Task: estimate the PBEsol result for polar orthorhombic (Pca21) ZrO2 with Tb on 12.5% of the cation sites and compensating vacancies on 3.12% of the O sites (stress-free, one quasi-random Zr28Tb4O62 cell) (remark: a more distorted form of the stress-free polar phase is lower).
Answer: mean static permittivity (at fixed strain) 27.3, static permittivity along the long axis a (at fixed strain) 21.9, static permittivity along b (at fixed strain) 27.5 and static permittivity along the polar axis c (at fixed strain) 32.4